Calculated properties

The removal of one surface atom as SiO(g) on initially clean, unterminated 4H-SiC(11-20) after adsorbing 22.4 nm⁻² of O (1.07 nm² surface cell) was studied in r2SCAN+rVV10 (remark: not checked against measurements; a lower structure may exist; a rebuilt layer, which a real surface needn't reach; an upper bound), where its energy required for removal at the least strongly held site found, any ligands being taken from the surface equals 7.21 eV.
Within rev-vdW-DF2//r2SCAN+rVV10, the removal of one surface atom as SiF4(g) on rearranged bare C54-TiSi2(001) carrying 23.0 adsorbed F per nm² (1.57 nm² surface cell) (remark: not checked against measurements; a rebuilt layer, which a real surface needn't reach; an upper bound; its electronic state is in doubt; r2SCAN+rVV10's magnetism here may be an artefact) is found to have an energy required for removal at the least strongly held site found, any ligands being taken from the surface of 0.65 eV.
The removal of one surface atom as Ge(g) on initially bare Si0.5Ge0.5(100), with buckled dimers (p(2×2)), after adsorbing 6.5 O per nm² (1.23 nm² cell) was studied in rev-vdW-DF2//r2SCAN+rVV10 (remark: not checked against measurements; a rebuilt layer, which a real surface needn't reach; an upper bound; one random arrangement of the alloy), where its energy required for removal at the least strongly held site found, any ligands being taken from the surface equals 5.26 eV.
Within HSE06//r2SCAN+rVV10, the removal of one surface atom as GeBr4(g) on Ge(100)(2×1)-H (one H atop each dimer atom) with 4.7 Br per nm² substituted for H (1.28 nm² surface cell) (remark: not checked against measurements; an upper bound) is found to have an energy required for removal at the least strongly held site found, any ligands being taken from the surface of 4.37 eV.
The removal of one surface atom as Ru(g) on Br-covered Ru(10-10) at a coverage of 1.1 Br atoms/nm², starting from the clean surface (0.92 nm² surface cell) was studied in r2SCAN+rVV10 (remark: not checked against measurements; an upper bound; its electronic state is in doubt; r2SCAN+rVV10's magnetism here may be an artefact), where its energy required for removal at the least strongly held site found, any ligands being taken from the surface equals 7.97 eV.
The removal of one surface atom as SiBr4(g) on initially clean β-Si3N4(10-10) with 1.5 N/nm² replaced by Br (3 Br per N) (1.32 nm² surface cell) was studied in r2SCAN+rVV10 (remark: not checked against measurements; a rebuilt layer, which a real surface needn't reach; an upper bound), where its energy required for removal at the least strongly held site found, any ligands being taken from the surface equals 9.12 eV.
The removal of one surface atom as Rh(g) on N-covered Rh(100) at a coverage of 10.5 N atoms/nm², starting from the clean surface (1.15 nm² surface cell) was studied in RPBE//r2SCAN+rVV10 (remark: not checked against measurements; a rebuilt layer, which a real surface needn't reach; an upper bound; r2SCAN+rVV10's magnetism here may be an artefact), where its energy required for removal at the least strongly held site found, any ligands being taken from the surface equals 5.63 eV.
Within rev-vdW-DF2//r2SCAN+rVV10, the removal of one surface atom as IrCl3(g) on Cl-covered Ir(100) at a coverage of 10.2 Cl atoms/nm², starting from the clean surface (1.18 nm² surface cell) (remark: not checked against measurements; an upper bound) is found to have an energy required for removal at the least strongly held site found, any ligands being taken from the surface of 4.41 eV.
The removal of one surface atom as CCl2(g) on diamond (100) surface, initially bare with (2×1) symmetric dimers, with 2.0 × 10¹⁴ Cl atoms/cm² adsorbed (1.01 nm² surface cell) was studied in HSE06//r2SCAN+rVV10 (remark: not checked against measurements; an upper bound; r2SCAN+rVV10's magnetism here may be an artefact), where its energy required for removal at the least strongly held site found, any ligands being taken from the surface equals 9.20 eV.
The removal of one surface atom as PBr3(g) on initially clean InP(110) after adsorption of 16.3 Br atoms per nm² (1.47 nm² surface cell) was studied in rev-vdW-DF2//r2SCAN+rVV10 (remark: not checked against measurements; a lower structure may exist; a rebuilt layer, which a real surface needn't reach; an upper bound), where its energy required for removal at the least strongly held site found, any ligands being taken from the surface equals 0.29 eV.
Within RPBE//r2SCAN+rVV10, the removal of one surface atom as AlBr3(g) on initially clean a-Al2O3 after O → 2 Br exchange at 2.7 O sites per nm² (1.11 nm² surface cell) (remark: not checked against measurements; a rebuilt layer, which a real surface needn't reach; an upper bound; one patch of a glass that a learned potential made) is found to have an energy required for removal at the least strongly held site found, any ligands being taken from the surface of 2.49 eV.
The removal of one surface atom as AsO(g) on initially clean GaAs(110) after adsorption of 26.6 O atoms per nm² (1.35 nm² surface cell) was studied in HSE06//r2SCAN+rVV10 (remark: not checked against measurements; a rebuilt layer, which a real surface needn't reach; an upper bound), where its energy required for removal at the least strongly held site found, any ligands being taken from the surface equals 4.40 eV.
Within rev-vdW-DF2//r2SCAN+rVV10, the removal of one surface atom as Nb(g) on Br-covered Nb(110) at a coverage of 6.5 Br atoms/nm², starting from the clean surface (0.92 nm² surface cell) (remark: not checked against measurements; an upper bound) is found to have an energy required for removal at the least strongly held site found, any ligands being taken from the surface of 8.68 eV.
Within RPBE//r2SCAN+rVV10, the removal of one surface atom as SiF2(g) on Si(100)-(2×1), with one Br on each dimer atom, after replacing 6.8 Br per nm² by F (1.18 nm² cell) (remark: not checked against measurements; an upper bound) is found to have an energy required for removal at the least strongly held site found, any ligands being taken from the surface of 3.71 eV.
Within r2SCAN+rVV10, the removal of one surface atom as NF3(g) on initially bare HfN(100), after adsorbing 14.7 F per nm² (0.81 nm² cell) (remark: not checked against measurements; a rebuilt layer, which a real surface needn't reach; an upper bound; r2SCAN+rVV10's magnetism here may be an artefact) is found to have an energy required for removal at the least strongly held site found, any ligands being taken from the surface of 15.05 eV.
The removal of one surface atom as YCl3(g) on surface-hydroxylated bixbyite Y2O3(111) (3.1 × 10¹⁴ bridging OH/cm²) after HCl uptake of 3.1 × 10¹⁴ cm⁻² (1.94 nm² surface cell) was studied in RPBE//r2SCAN+rVV10 (remark: not checked against measurements; a rebuilt layer, which a real surface needn't reach; an upper bound), where its energy required for removal at the least strongly held site found, any ligands being taken from the surface equals 5.09 eV.